Calculated properties

## antiferrodistortive strontium titanate, gold on the titanium site, charge 0, spin 1/2, about C1 symmetry, nucleus: Sr with 12 O at 2.62 to 2.97 Å, 3.38 Å from the atom with the most spin
r²SCAN on HSE06 geometries results
remark: this charge is never the stable one; some of the distortion may be the host's own
quadrupole coupling eQVzz/h of ⁸⁷Sr: 9.56 MHz
net spin on the atom (in its Voronoi cell): -0.001 electrons